Within harmonic transition-state theory on optB88-vdW//rev-vdW-DF2, the decomposition CH<sub>2</sub>C(CH<sub>2</sub>)NC(CH<sub>3</sub>)NC(CH<sub>2</sub>)CH<sub>2</sub>* → CH<sub>2</sub>C(CH)NC(CH<sub>3</sub>)NC(CH<sub>2</sub>)CH<sub>2</sub>* + H* over Ni-terminated δ-Ni<sub>2</sub>Si(100), indexed with b < a < c (remark: the same calculation in rev-vdW-DF2 missed its lab check on barriers) is found to have a log10(k<sub>1</sub>/s⁻¹), forward step, T = 200 °C of 4.3, a log10(k<sub>1</sub>/s⁻¹), forward step, T = 300 °C of 5.8, a log10(k<sub>1</sub>/s⁻¹), forward step, T = 400 °C of 6.9 and a log10 k<sub>b</sub> (s⁻¹ per site, unit coverages) at 300 °C of 10.5.